First-principles data

TmAcSc₂O₆ in #26
functional: DFT-r2SCAN
density: 7.48 g/cm³
energy above competing phases: 58 meV/atom

LaCu₂O₄ in #15
functional: DFT-HSE06
free path beyond which half of the heat is carried at 300 K by the Boltzmann equation in HSE06: 72.0 nm
share of the heat-carrying phonons' scattering that is by four-phonon collisions at 300 K by the Boltzmann equation in HSE06: 3.0 %